Simulation summary

hybrid DFT (HSE06) gives C replacing Se in triclinic Ge4Se3S (P-1, no. 2) (alloy with ordered site occupancy, 2i crystallographic site with 3 adjacent germanium atoms, 2.57 Å away on average) a nearest-neighbour C–Ge distance, charge state 0 of 1.81 Å, a displacement of C from the lattice site in charge state 0 of 0.50 Å, a nearest-neighbour C–Ge distance, charge state -1 of 1.99 Å, a displacement of C from the lattice site in charge state -1 of 0.33 Å, a nearest-neighbour C–Ge distance, charge state -2 of 2.02 Å and a displacement of C from the lattice site in charge state -2 of 0.33 Å. RPBE on r²SCAN+rVV10 geometries predicts that one Na atom on a free-standing h-BN monolayer with a four-atom vacancy (one N atom plus its three nearest neighbors removed) (remark: not checked against measurements; leaving the opening costs more) has a penetration barrier through the sheet from the most stable site of 0.08 eV. HSE06 on r²SCAN+rVV10 geometries gives the 180-degree domain wall lying in (010) in ferroelectric Pca21 HfO2 (with the tetragonal pattern reversed and the polar layers shifted by half a cell, strained across the polar axis by 0% along a and +1.5% along b) (remark: not checked against measurements; the cell's two walls differ) a domain-wall energy of 340.5 mJ/m² and an Eb for whole-wall migration by one step, oxygen staying within its cation tetrahedron of 228.3 mJ/m². PBEsol + harmonic transition-state theory on rescaled r²SCAN geometries and vibrations predicts that migration of the H interstitial in hexagonal molybdenum monophosphide (P-6m2, no. 187) (tunneling neglected, along the fastest direction [001], p(H2) = 1 bar, assuming a dilute solution and no compound formation) (remark: not checked against measurements) has a log10 P (permeability in atoms/m/s, T = 100 °C) of -3.0, a log10 P (permeability in atoms/m/s, T = 400 °C) of 6.9 and a log10 P (permeability in atoms/m/s, T = 800 °C) of 11.6.